Q: What does HSE06 give for a Si dangling bond (backed by two O and one Si) with B in place of the Si near the interface of SiO2 on Si(111) (within non-crystalline SiO$_{2}$, 1.4 Å from interface no. 1) (remark: one site in one model; not checked against measurements)?
A: The passivation reaction energy (negative if exothermic) exchanging atoms with α-rhombohedral B and Si (Fermi level at mid-gap of Si) is -0.63 eV.